First-principles data

C11H15CuCl2N2O2 (P1) (at the lattice parameters of C11H15AuCl2N2O2) was studied in r2SCAN+D3(BJ), where its mean distance to the nearest neighbour equals 1.203 Å and its mean distance from the Cu site to its 4 nearest neighbours equals 2.045 Å. Ga2Al5Bi7 (R3m) (at the lattice parameters of Ga2Al5Sb7) was studied in DFT (r2SCAN), where its mean distance to the nearest neighbour equals 2.670 Å and its mean distance from the Bi site to its 4 nearest neighbours equals 2.672 Å. Within DFT (r2SCAN), HfTa2W8 (C2/m) (uniaxial strain ∥ [001]: +1.5%, transverse dimensions constant) is found to have a mean distance to the nearest neighbour of 2.757 Å, a shortest distance from Ta to its first shell of neighbours of 2.739 Å and a longest distance from Ta to its first shell of neighbours of 3.270 Å. Within DFT (r2SCAN), V2PdCu (P4/mmm) (under +1.5% shear between [001] and [110]) is found to have a mean distance to the nearest neighbour of 2.568 Å, a shortest distance from V to its first shell of neighbours of 2.568 Å and a longest distance from V to its first shell of neighbours of 2.705 Å. Within DFT (r2SCAN), Mg6RhPt5 (Cmmm) (uniaxial strain ∥ [010]: -4.5%, transverse dimensions constant) is found to have a mean distance to the nearest neighbour of 2.619 Å, a shortest distance from Mg to its first shell of neighbours of 2.609 Å and a longest distance from Mg to its first shell of neighbours of 3.300 Å. AlMoN2 (P-3m1) (on the lattice of CrMoN2) was studied in DFT (r2SCAN), where its mean distance to the nearest neighbour equals 2.050 Å and its mean distance from the Al site to its 6 nearest neighbours equals 1.997 Å. Within DFT (r2SCAN), Ru2B3 (P63/mmc) (+2.25% shear strain between [11-20] and [0001]) is found to have a mean distance to the nearest neighbour of 2.036 Å, a shortest distance from Ru to its first shell of neighbours of 2.166 Å and a longest distance from Ru to its first shell of neighbours of 2.214 Å. Within DFT (r2SCAN), CoNiCu6 (P4/mmm) (at the lattice parameters of NiPtCu6) is found to have a mean distance to the nearest neighbour of 2.551 Å and a mean distance from the Co site to its 12 nearest neighbours of 2.571 Å.